{"formula": "As3N5", "sg": "C2/c", "case": "at 15 GPa", "xc": "r²SCAN", "calculated smallest direct gap [eV]": 1.802}
{"formula": "Sb4As2TeS3", "sg": "Cm, No. 8", "case": "uniaxial strain ε = -0.8% along [010]", "xc": "r2SCAN+D3(BJ)", "calculated smallest direct gap [eV]": 0.345}